Calculated properties

Compound & Space group & System & Functional & Remark & Result \\
\hline
LiSrCuF$_6$ & P312, trigonal & neutral He interstitial (He$_{i}$), 27-atom cell, from the pure elements & r²SCAN & - & defect formation enthalpy ΔH$_f$ 0.3 eV \\
Y4SiPTeSe & P2/m & - & TM & - & formation energy from the elements -1.5 eV/atom \\
YAgOSe & R$\bar{3}$m, rhombohedral & - & GGA-PBEsol & - & cell volume per atom 18 Å³ per atom \\
In$_6$AlP$_7$ & C2, monoclinic & Si substituting for In (SiIn) (site 3 of 3), 1 in 12 & GGA-PBEsol & doubtful: it relaxed to a cell whose proportions differ from the given one's by over 8% & calculated largest energy gap near the Fermi level 0.886 eV; calculated energy of the lowest unoccupied state relative to the highest occupied state 0.000 eV \\
(110)-oriented HgSnBi$_2$ surface & Fm$\bar{3}$m, cubic & 10.8 Å film & r²SCAN & - & γ$_{surf}$ 0.2 J/m^2 \\
La$_3$Pt$_3$Ge & P$\bar{1}$, triclinic & Zn substituting for Ge (ZnGe), 1 in 4 & optB88-vdW & doubtful: it includes the strain energy of another functional's geometry & energy of substitution 0.3 eV \\
Li2O & Fm-3m & Cd substituting for Li, 6.25% Cd & r²SCAN & - & total magnetic moment per cell 0.969 μB; highest spin magnetic moment among all atomic sites 0.099 μB \\
WAl$_5$ & P6$_3$22, hexagonal & Sb substituting for Al (SbAl) (site 1 of 3), 1 in 30 & vdW-DF-C09 & doubtful: it includes the strain energy of another functional's geometry & energy of substitution 1.9 eV \\
φ-Mn$_3$Al$_{10}$ & - & Fe substituting for Mn (FeMn), 1 in 6 & TM & - & near-Fermi-level density of states (DOS, window half-width ≈ 0.4 eV) 0.448 states/eV per atom; spin polarization near the Fermi level -1.24 %; total magnetic moment per cell 8.261 μB; highest spin magnetic moment among all atomic sites 1.640 μB \\
RuNiPt$_4$ & Amm2, orthorhombic & - & GGA-PBEsol & - & net magnetization 0.2 μB/atom \\
Cr$_{23}$C$_6$ & Fm$\bar{3}$m, cubic & Sc substituting for Cr (ScCr) (12-fold site), 1 in 23 & r²SCAN & doubtful & energy of substitution 0.1 eV \\
Sn$_7$Si$_9$ & Pmm2, orthorhombic & Bi substituting for Sn (BiSn) (site 6 of 7), 1 in 14 & PET-MAD-S 1.6 (machine-learned potential) & - & energy of substitution 0.7 eV \\
Rb2H2SeO2Cl4 & Cmc21 & N substituting for O (3-fold site), 1 in 8 & r²SCAN & doubtful: the cell's symmetry or starting geometry may have kept it from a lower structure & average distance from the dopant site to its nearest neighbor 1.601 Å; change in average atomic volume 0.225 % \\
(001)-oriented Sr$_8$N$_4$O surface & F$\bar{4}$3m, cubic & 5.4 Å film & DFT-LDA & doubtful: it includes the strain energy of another functional's geometry & γ$_{surf}$ 0.5 J/m^2 \\
Sr2FeAlO6 & P4/mmm & Ge substituting for Al, 1 in 4 & MS0 & doubtful: it includes the strain energy of another functional's geometry & energy of substitution 2.3 eV \\
GeSi$_4$C$_2$ & Cm, monoclinic & As substituting for Si (AsSi) (site 5 of 8), 1 in 24 & r²SCAN & - & unit-cell parameter a 5.872 Å; lattice parameter b 3.390 Å; unit cell dimension c 20.38 Å; average of the 4 shortest interatomic distances from the doping site 2.313 Å; change in average atomic volume 0.373 % \\